crystal  symmetry  method  result
VSbO4 (vanadium antimonate)  I41md, tetragonal  r2SCAN meta-GGA  average phonon frequency of the V atoms 303 1/cm; average phonon frequency of the Sb atoms 236 1/cm; average phonon frequency of the O atoms 471 1/cm
La7Rh3  P63mc  r2SCAN meta-GGA  average phonon frequency of the La atoms 77 1/cm; average phonon frequency of the Rh atoms 72 1/cm
Ti3B4  Immm  r2SCAN meta-GGA  average phonon frequency of the Ti atoms 299 1/cm; average phonon frequency of the B atoms 618 1/cm
NaCaAsO4  Pnma  r2SCAN meta-GGA  average phonon frequency of the Na atoms 196 1/cm; average phonon frequency of the Ca atoms 227 1/cm; average phonon frequency of the As atoms 327 1/cm; average phonon frequency of the O atoms 445 1/cm
Hg1 O6 Rb2 Se2  R-3m, rhombohedral  r2SCAN meta-GGA  average phonon frequency of the Rb atoms 82 1/cm; average phonon frequency of the Hg atoms 77 1/cm; average phonon frequency of the Se atoms 244 1/cm; average phonon frequency of the O atoms 380 1/cm
Ag1 Cu2 F8 Pd1  C2/m, monoclinic  r2SCAN meta-GGA  average phonon frequency of the Ag atoms 127 1/cm; average phonon frequency of the Cu atoms 208 1/cm; average phonon frequency of the Pd atoms 178 1/cm; average phonon frequency of the F atoms 260 1/cm
clinopyroxene CaMnGe2O6  -  r2SCAN+U  average phonon frequency of the Ca atoms 205 1/cm; average phonon frequency of the Mn atoms 198 1/cm; average phonon frequency of the Ge atoms 294 1/cm; average phonon frequency of the O atoms 452 1/cm
BaGa12O19 (barium hexagallate)  P63mc, hexagonal  r2SCAN meta-GGA  average phonon frequency of the Ba atoms 114 1/cm; average phonon frequency of the Ga atoms 240 1/cm; average phonon frequency of the O atoms 477 1/cm
Ag1 Br2 Cs1  P4/nmm, tetragonal  r2SCAN+rVV10  average phonon frequency of the Cs atoms 50 1/cm; average phonon frequency of the Ag atoms 74 1/cm; average phonon frequency of the Br atoms 85 1/cm
half-Heusler YNiBi  F-43m  r2SCAN meta-GGA  average phonon frequency of the Y atoms 152 1/cm; average phonon frequency of the Ni atoms 150 1/cm; average phonon frequency of the Bi atoms 98 1/cm
Fe1 P1 Se1  P21/c, monoclinic  r2SCAN meta-GGA  average phonon frequency of the Fe atoms 288 1/cm; average phonon frequency of the P atoms 316 1/cm; average phonon frequency of the Se atoms 217 1/cm
Na2S2O6·2H2O  Pnma, orthorhombic  r2SCAN meta-GGA  average phonon frequency of the Na atoms 179 1/cm; average phonon frequency of the H atoms 1698 1/cm; average phonon frequency of the S atoms 638 1/cm; average phonon frequency of the O atoms 455 1/cm
Ag1 Ga1 Se1 Te1  I212121, orthorhombic  r2SCAN+rVV10  average phonon frequency of the Ag atoms 76 1/cm; average phonon frequency of the Ga atoms 167 1/cm; average phonon frequency of the Te atoms 116 1/cm; average phonon frequency of the Se atoms 148 1/cm
Al1 Cu1 S4 Zn2  I-42m, tetragonal  r2SCAN meta-GGA  average phonon frequency of the Cu atoms 114 1/cm; average phonon frequency of the Zn atoms 149 1/cm; average phonon frequency of the Al atoms 332 1/cm; average phonon frequency of the S atoms 280 1/cm
Al1 Mn1 Si1  I4mm, tetragonal  r2SCAN meta-GGA  average phonon frequency of the Mn atoms 288 1/cm; average phonon frequency of the Al atoms 337 1/cm; average phonon frequency of the Si atoms 337 1/cm
P2 S6 Sr1  C2/c, monoclinic  r2SCAN+rVV10  average phonon frequency of the Sr atoms 88 1/cm; average phonon frequency of the P atoms 399 1/cm; average phonon frequency of the S atoms 238 1/cm